DFT results

transition-state theory with Eckart tunneling on ωB97M-V//ωB97X-D3(BJ) run on the gas-phase ligand exchange RhCl3 + SiH2Cl2 → RhHCl2 + SiHCl3 (remark: not checked against measurements; in ωB97M-V at 300 °C it's limited by collisions, so only an upper bound; a ground state's spin is unsure; needs a change of spin, so may be far slower; overstated, as the saddle lies below the reactants; a second search found a slower path, over a saddle) finished: log10 of the reaction probability per collision (100 °C, singlet path, high-pressure limit) = 0.0, log10 of the reaction probability per collision (200 °C, singlet path, high-pressure limit) = 0.0, log10 of the reaction probability per collision (300 °C, singlet path, high-pressure limit) = -0.2, log10 of the reaction probability per collision (400 °C, singlet path, high-pressure limit) = -0.7
transition-state theory with Eckart tunneling on ωB97M-V//ωB97X-D3(BJ) run on vapor-phase ligand metathesis of AlHCl2 with SiH4 giving AlH2Cl and SiH3Cl (remark: not checked against measurements) finished: log10 of the reaction probability per collision (100 °C, high-pressure limit) = -15.0, log10 of the reaction probability per collision (200 °C, high-pressure limit) = -12.6, log10 of the reaction probability per collision (300 °C, high-pressure limit) = -11.1, log10 of the reaction probability per collision (400 °C, high-pressure limit) = -10.0
transition-state theory with Eckart tunneling on ωB97M-V//ωB97X-D3(BJ) run on protolytic ligand substitution of Al(CH3)2Cl(g) with HN(CH3)2(g) that produces Al(N(CH3)2)(CH3)Cl(g) and releases CH4(g) (remark: this method missed its lab check on rates) finished: log10 of the reaction probability per collision (100 °C, high-pressure limit) = -7.0, log10 of the reaction probability per collision (200 °C, high-pressure limit) = -6.7, log10 of the reaction probability per collision (300 °C, high-pressure limit) = -6.5, log10 of the reaction probability per collision (400 °C, high-pressure limit) = -6.3